compound; symmetry; method; result
In₂MoO₅; Cc, monoclinic; r2SCAN+U; formation energy -1.9 eV per atom
CrIr2Ag; P4/mmm; r2SCAN; magnetization M 0.2 Bohr magnetons per atom
NiFe₂Cl₆; P2/m, monoclinic; r2SCAN+U+rVV10; atomic volume 23 Å3/atom
Ra₂PbMoO₆; C2/m, monoclinic; HSE06; atomic volume 17 Å3/atom